formula & space group & functional & remark & result \\
\hline
AsBiPbSe$_5$ & P-1, no. 2 & DFT (PBEsol) & without LO-TO splitting & highest phonon wavenumber at q = 0 (without LO–TO splitting) 279 cm-1 \\
Cu$_2$Mg$_2$Si$_3$ & C2/m, no. 12 & BLYP & doubtful: it includes the strain energy of another functional's geometry & enthalpy of formation 0.1 eV/atom \\